crystal; case; functional; remark; segregation energy from the film's middle (negative if favorable) [eV per Lu]
free-standing rutile (P42/mnm) TiO₂(110) slab with 6 cation layers; (2×1) surface supercell, unpassivated, 2 Lu_Ti + 1 V_O per 38 Å², dopants in the top cation layer; PBEsol on r²SCAN+rVV10 geometries; the same calculation in r2SCAN+rVV10 missed its lab check; -0.554